Calculated properties

S trapped at a vacancy in Ta in P42/mnm (the lowest of the inequivalent Ta sites, S next to 8 Ta) was studied in r²SCAN (remark: rough, from a coarse k-mesh), where its defect relaxation volume equals -4.7 Å^3.

The Sn-Pt pair (SnSi–PtSi) in Si (lowest-energy structure taken separately for each charge) was studied in r²SCAN, where its Ω_rel for q = +1 with E_F at the valence-band maximum equals 10.6 Å^3, its ΔV_rel (q = +1, E_F = E_C) equals 7.8 Å^3, its minimum dE_f/dε over defect orientations for biaxial tensile strain in the (001) plane, q = +1, E_F at the VBM equals -122 meV/%, its maximum dE_f/dε over defect orientations for biaxial tensile strain in the (001) plane, q = +1, E_F at the VBM equals -61 meV/%, its lowest slope of formation energy vs. tensile strain among defect orientations, uniaxial stress along [110], charge +1, Fermi level at the valence band maximum equals -106 meV/% and its formation energy change per unit tensile strain under [110] uniaxial stress, highest value over orientations, q = +1, E_F at the valence band maximum equals -9 meV/%.

Cl on S's site next to a vacancy of S in zinc-blende ZnS in F-43m (in its lowest form at each charge) was studied in DD-r2SCAN (remark: the pair may not be bound; not checked against measurements), where its Ω_rel for q = +3 with E_F at the valence-band maximum equals 32.7 Å^3, its ΔV_rel (q = +3, E_F = E_C) equals 62.4 Å^3, its minimum dE_f/dε over defect orientations for biaxial tensile strain in the (001) plane, q = +3, E_F at the VBM equals -134 meV/%, its maximum dE_f/dε over defect orientations for biaxial tensile strain in the (001) plane, q = +3, E_F at the VBM equals -129 meV/%, its lowest slope of formation energy vs. tensile strain among defect orientations, uniaxial stress along [110], charge +3, Fermi level at the valence band maximum equals -69 meV/% and its formation energy change per unit tensile strain under [110] uniaxial stress, highest value over orientations, q = +3, E_F at the valence band maximum equals -64 meV/%.

The vacancy-S pair (VSi–SO) in α-quartz SiO2 in No. 154 (lowest-energy structure taken separately for each charge) was studied in r²SCAN (remark: not checked against measurements), where its Ω_rel for q = +2 with E_F at the valence-band maximum equals -2.6 Å^3, its ΔV_rel (q = +2, E_F = E_C) equals 27.2 Å^3, its linear strain dependence of the formation energy under in-plane biaxial tension on (001), defect charge +2, Fermi level pinned at the valence band edge equals 7 meV/%, its lowest slope of formation energy vs. tensile strain among defect orientations, uniaxial stress along [100], charge +2, Fermi level at the valence band maximum equals -33 meV/% and its formation energy change per unit tensile strain under [100] uniaxial stress, highest value over orientations, q = +2, E_F at the valence band maximum equals 46 meV/%.

The Ge-Be pair (GeAl–BeAl) in AlN (lowest-energy structure taken separately for each charge) was studied in HSE (remark: the pair may not be bound; not checked against measurements), where its Ω_rel for q = -2 with E_F at the valence-band maximum equals 5.4 Å^3, its ΔV_rel (q = -2, E_F = E_C) equals -8.6 Å^3, its linear strain dependence of the formation energy under in-plane biaxial tension on (001), defect charge -2, Fermi level pinned at the valence band edge equals -176 meV/% and its ∂E_form/∂ε for [100] uniaxial loading with free lateral relaxation, tensile strain positive, charge -2, Fermi energy at the VBM equals -62 meV/%.

The H-Ga pair (H(i)–Ga(Mg)) in MgO (lowest-energy structure taken separately for each charge) was studied in r²SCAN (remark: not checked against measurements), where its relaxation volume in charge state 0 equals 11.7 Å^3, its slope of the defect formation energy versus biaxial strain in the (001) plane (tensile positive) for charge state 0 equals -169 meV/%, its lowest slope of formation energy vs. tensile strain among defect orientations, uniaxial stress along [110], charge 0 equals -103 meV/% and its strain derivative of the defect formation energy for uniaxial stress along [110] (tensile strain positive), charge state 0, maximum over defect orientations equals -57 meV/%.

Within r²SCAN, the vacancy-P pair (VO–PSi) in ZrSiO4 in No. 141 (lowest-energy structure taken separately for each charge) (remark: the spin is unsure; not checked against measurements) is found to have an Ω_rel for q = -1 with E_F at the valence-band maximum of -1.4 Å^3, a ΔV_rel (q = -1, E_F = E_C) of -5.8 Å^3, a linear strain dependence of the formation energy under in-plane biaxial tension on (001), defect charge -1, Fermi level pinned at the valence band edge of 65 meV/%, a lowest slope of formation energy vs. tensile strain among defect orientations, uniaxial stress along [100], charge -1, Fermi level at the valence band maximum of 12 meV/% and a formation energy change per unit tensile strain under [100] uniaxial stress, highest value over orientations, q = -1, E_F at the valence band maximum of 50 meV/%.

Within r²SCAN, the H-Y pair (H(i)–Y(Zr)) in m-ZrO2 (lowest-energy structure taken separately for each charge) (remark: the pair may not be bound; not checked against measurements) is found to have an Ω_rel for q = -2 with E_F at the valence-band maximum of 15.5 Å^3, a ΔV_rel (q = -2, E_F = E_C) of 15.3 Å^3, a linear strain dependence of the formation energy under in-plane biaxial tension on (001), defect charge -2, Fermi level pinned at the valence band edge of -175 meV/% and a ∂E_form/∂ε for [100] uniaxial loading with free lateral relaxation, tensile strain positive, charge -2, Fermi energy at the VBM of -172 meV/%.

Cd on In's site next to interstitial H in zinc-blende InP in F-43m (in its lowest form at each charge) was studied in DD-r2SCAN, where its relaxation volume in charge state 0 equals 10.9 Å^3, its slope of the defect formation energy versus biaxial strain in the (001) plane (tensile positive) for charge state 0 equals -44 meV/%, its lowest slope of formation energy vs. tensile strain among defect orientations, uniaxial stress along [110], charge 0 equals -25 meV/% and its strain derivative of the defect formation energy for uniaxial stress along [110] (tensile strain positive), charge state 0, maximum over defect orientations equals -18 meV/%.

Ge on Ga's site next to interstitial N in wurtzite GaN in P63mc (in its lowest form at each charge) was studied in DD-r2SCAN (remark: not checked against measurements), where its Ω_rel for q = +1 with E_F at the valence-band maximum equals 11.2 Å^3, its ΔV_rel (q = +1, E_F = E_C) equals 17.2 Å^3, its linear strain dependence of the formation energy under in-plane biaxial tension on (001), defect charge +1, Fermi level pinned at the valence band edge equals -234 meV/%, its lowest slope of formation energy vs. tensile strain among defect orientations, uniaxial stress along [100], charge +1, Fermi level at the valence band maximum equals -131 meV/% and its formation energy change per unit tensile strain under [100] uniaxial stress, highest value over orientations, q = +1, E_F at the valence band maximum equals -19 meV/%.

The V_N–I complex in HfN in No. 225 (I coordinated by 6 Hf and 12 N) was studied in r²SCAN (remark: rough, from a coarse k-mesh), where its defect relaxation volume equals 23.9 Å^3.

A Cl interstitial defect (Cl(i)) in GaSb (in the most stable geometry along its diffusion pathway) was studied in r²SCAN (remark: a rival form or path lies close; not checked against measurements), where its Ω_rel for q = -1 with E_F at the valence-band maximum equals 24.0 Å^3 and its ΔV_rel (q = -1, E_F = E_C) equals 1.4 Å^3.

Within r²SCAN, Nb incorporated on the Si sublattice (NbSi) in zincblende SiGe in No. 216 (ordered alloy, lowest-energy configuration for each charge state) (remark: not checked against measurements) is found to have a relaxation volume in charge state 0 of 10.9 Å^3, a (dE_f/dε_∥)_min over orientations, (001) biaxial strain, tension positive, q = 0 of -90 meV/%, an upper bound over defect orientations of the formation energy change per unit tensile biaxial strain in the (001) plane, defect charge 0 of -46 meV/%, a lowest slope of formation energy vs. tensile strain among defect orientations, uniaxial stress along [110], charge 0 of -43 meV/% and a strain derivative of the defect formation energy for uniaxial stress along [110] (tensile strain positive), charge state 0, maximum over defect orientations of -22 meV/%.

Within HSE, a Pd interstitial defect (Pd(i)) in rutile GeO2 in No. 136 (in the most stable geometry along its diffusion pathway) (remark: not checked against measurements) is found to have an Ω_rel for q = +2 with E_F at the valence-band maximum of 22.2 Å^3 and a ΔV_rel (q = +2, E_F = E_C) of 39.1 Å^3.

The N-C pair (NO–CN) in sinoite (Si2N2O) (lowest-energy structure taken separately for each charge) was studied in HSE (remark: not checked against measurements), where its Ω_rel for q = +1 with E_F at the valence-band maximum equals -3.1 Å^3 and its ΔV_rel (q = +1, E_F = E_C) equals 6.2 Å^3.

The Na-Mg pair (NaCu–MgCu) in cuprite Cu2O (lowest-energy structure taken separately for each charge) was studied in HSE (remark: not checked against measurements), where its Ω_rel for q = +1 with E_F at the valence-band maximum equals -11.1 Å^3, its ΔV_rel (q = +1, E_F = E_C) equals -7.3 Å^3, its minimum dE_f/dε over defect orientations for biaxial tensile strain in the (001) plane, q = +1, E_F at the VBM equals -12 meV/%, its maximum dE_f/dε over defect orientations for biaxial tensile strain in the (001) plane, q = +1, E_F at the VBM equals 95 meV/%, its lowest slope of formation energy vs. tensile strain among defect orientations, uniaxial stress along [110], charge +1, Fermi level at the valence band maximum equals -9 meV/% and its formation energy change per unit tensile strain under [110] uniaxial stress, highest value over orientations, q = +1, E_F at the valence band maximum equals 51 meV/%.

The V_C–B complex in HfC in No. 225 (B at a site neighboring 6 Hf) was studied in r²SCAN (remark: rough, from a coarse k-mesh), where its defect relaxation volume equals 2.4 Å^3.

Within r²SCAN, N at a vacancy of Ni near Ni on Al's site in Ni2Al3 in No. 164 (replacing a single Al atom at Wyckoff position 2d) (remark: another form has nearly the same energy) is found to have a relaxation volume in a 180-site supercell of -3.5 Å^3, a separation between the defect atom and its nearest Ni neighbour of 1.81 angstrom and a Bader charge of the N defect atom of -2.04 e.

Within DD-r2SCAN, the S-Li pair (SO–LiGa) in monoclinic Ga2O3 (lowest-energy structure taken separately for each charge) (remark: not checked against measurements) is found to have a relaxation volume in charge state 0 of 7.4 Å^3, a slope of the defect formation energy versus biaxial strain in the (001) plane (tensile positive) for charge state 0 of -85 meV/% and a ∂E_form/∂ε for [100] uniaxial loading with free lateral relaxation, tensile strain positive, charge 0 of -51 meV/%.

The vacancy-S pair (VO–SO) in monoclinic HfO2 (lowest-energy structure taken separately for each charge) was studied in HSE (remark: not checked against measurements), where its Ω_rel for q = +2 with E_F at the valence-band maximum equals 8.2 Å^3, its ΔV_rel (q = +2, E_F = E_C) equals 8.3 Å^3, its linear strain dependence of the formation energy under in-plane biaxial tension on (001), defect charge +2, Fermi level pinned at the valence band edge equals -145 meV/% and its ∂E_form/∂ε for [100] uniaxial loading with free lateral relaxation, tensile strain positive, charge +2, Fermi energy at the VBM equals -52 meV/%.

Within HSE, the vacancy-Be pair (VAl–BeAl) in θ-Al2O3 in No. 12 (in the most stable geometry along its diffusion pathway) (remark: the pair may not be bound; a rival form or path lies close; not checked against measurements) is found to have an Ω_rel for q = -4 with E_F at the valence-band maximum of -3.4 Å^3 and a ΔV_rel (q = -4, E_F = E_C) of -32.5 Å^3.

Hf on La's site next to Zr on La's site in hexagonal La2O3 in P-3m1 (in its lowest form at each charge) was studied in HSE (remark: not checked against measurements), where its Ω_rel for q = +2 with E_F at the valence-band maximum equals -8.2 Å^3, its ΔV_rel (q = +2, E_F = E_C) equals -6.6 Å^3, its linear strain dependence of the formation energy under in-plane biaxial tension on (001), defect charge +2, Fermi level pinned at the valence band edge equals 265 meV/%, its lowest slope of formation energy vs. tensile strain among defect orientations, uniaxial stress along [100], charge +2, Fermi level at the valence band maximum equals -10 meV/% and its formation energy change per unit tensile strain under [100] uniaxial stress, highest value over orientations, q = +2, E_F at the valence band maximum equals 72 meV/%.

Within r²SCAN, Be on Al's site next to Te on As's site in zinc-blende AlAs in F-43m (in its lowest form at each charge) (remark: not checked against measurements) is found to have a relaxation volume in charge state 0 of -0.1 Å^3, a slope of the defect formation energy versus biaxial strain in the (001) plane (tensile positive) for charge state 0 of 0 meV/%, a lowest slope of formation energy vs. tensile strain among defect orientations, uniaxial stress along [110], charge 0 of -2 meV/% and a strain derivative of the defect formation energy for uniaxial stress along [110] (tensile strain positive), charge state 0, maximum over defect orientations of 2 meV/%.

Interstitial Ca in wurtzite BeO in P63mc (in the lowest form on its migration path) was studied in GGA-PBEsol (remark: depends on the cell's size; not checked against measurements), where its Ω_rel for q = +2 with E_F at the valence-band maximum equals 23.3 Å^3 and its ΔV_rel (q = +2, E_F = E_C) equals 38.7 Å^3.

Within r²SCAN, the Hf-Al pair (HfY–AlY) in cubic Y2O3 (lowest-energy structure taken separately for each charge) (remark: not checked against measurements) is found to have an Ω_rel for q = +1 with E_F at the valence-band maximum of -16.6 Å^3, a ΔV_rel (q = +1, E_F = E_C) of -12.3 Å^3, a minimum dE_f/dε over defect orientations for biaxial tensile strain in the (001) plane, q = +1, E_F at the VBM of 132 meV/%, a maximum dE_f/dε over defect orientations for biaxial tensile strain in the (001) plane, q = +1, E_F at the VBM of 174 meV/%, a lowest slope of formation energy vs. tensile strain among defect orientations, uniaxial stress along [110], charge +1, Fermi level at the valence band maximum of -17 meV/% and a formation energy change per unit tensile strain under [110] uniaxial stress, highest value over orientations, q = +1, E_F at the valence band maximum of 123 meV/%.

The Si-Mg pair (SiC–MgSi) in 4H-SiC in No. 186 (lowest-energy structure taken separately for each charge) was studied in r²SCAN (remark: not checked against measurements), where its Ω_rel for q = +3 with E_F at the valence-band maximum equals 11.1 Å^3, its ΔV_rel (q = +3, E_F = E_C) equals 12.2 Å^3, its linear strain dependence of the formation energy under in-plane biaxial tension on (001), defect charge +3, Fermi level pinned at the valence band edge equals -359 meV/%, its lowest slope of formation energy vs. tensile strain among defect orientations, uniaxial stress along [100], charge +3, Fermi level at the valence band maximum equals -264 meV/% and its formation energy change per unit tensile strain under [100] uniaxial stress, highest value over orientations, q = +3, E_F at the valence band maximum equals -84 meV/%.

Within r²SCAN, Cl trapped at a vacancy of B in HfB2 in P6/mmm (Cl next to 1 B) (remark: rough, from a coarse k-mesh) is found to have a defect relaxation volume of 13.7 Å^3.

Within DD-r2SCAN, the Si-Al pair (SiC–AlC) in C in No. 227 (lowest-energy structure taken separately for each charge) (remark: the pair may not be bound) is found to have a relaxation volume in charge state 0 of 17.6 Å^3, a slope of the defect formation energy versus biaxial strain in the (001) plane (tensile positive) for charge state 0 of -923 meV/%, a lowest slope of formation energy vs. tensile strain among defect orientations, uniaxial stress along [110], charge 0 of -569 meV/% and a strain derivative of the defect formation energy for uniaxial stress along [110] (tensile strain positive), charge state 0, maximum over defect orientations of -344 meV/%.

Within r²SCAN, an Ag interstitial defect (Ag(i)) in anatase (TiO2) (in the most stable geometry along its diffusion pathway) (remark: not checked against measurements) is found to have an Ω_rel for q = +2 with E_F at the valence-band maximum of 11.2 Å^3 and a ΔV_rel (q = +2, E_F = E_C) of 10.1 Å^3.

The Mg-B pair (MgSi–BSi) in beta-Si3N4 in No. 176 (lowest-energy structure taken separately for each charge) was studied in r²SCAN (remark: not checked against measurements), where its Ω_rel for q = -2 with E_F at the valence-band maximum equals 3.2 Å^3 and its ΔV_rel (q = -2, E_F = E_C) equals -1.4 Å^3.

The Na-Ag pair (NaZn–AgZn) in ZnO (lowest-energy structure taken separately for each charge) was studied in r²SCAN (remark: a doubtful electronic state; not checked against measurements), where its relaxation volume in charge state 0 equals 10.1 Å^3, its slope of the defect formation energy versus biaxial strain in the (001) plane (tensile positive) for charge state 0 equals -88 meV/%, its lowest slope of formation energy vs. tensile strain among defect orientations, uniaxial stress along [100], charge 0 equals -27 meV/% and its strain derivative of the defect formation energy for uniaxial stress along [100] (tensile strain positive), charge state 0, maximum over defect orientations equals -15 meV/%.

Within RPBE, P(i) diffusion in Ni in No. 225 (FM, at the highest saddle point for 3D diffusion, P coordinated by 6 Ni) (remark: rough, from a coarse k-mesh) is found to have a defect relaxation volume of 19.6 Å^3.